DFT results

bare Mo(110) slab, surface Mo atom (bonded to 10 Mo, and to 2 C of the adsorbate; 0.1 Å above the adsorbate-free surface's top heavy atom; one of 2 alike) beside intact adsorbed HfCp2Me2, adsorbed at an areal density of 0.89/nm²
functional: RPBE ΔSCF on r2SCAN+rVV10 geometries
remark: its lab check passed, but had no case like this; partly dissociated, with a bond stretched by over 18%; at best metastable, as a reacted form is lower
EB(Mo 3d5/2) (EF = 0, calibrated to one experimental line): 227.85 eV
molybdenum 3d5/2 core-electron binding energy shift (ΔCEBE) from the same level in the substrate: -0.05 eV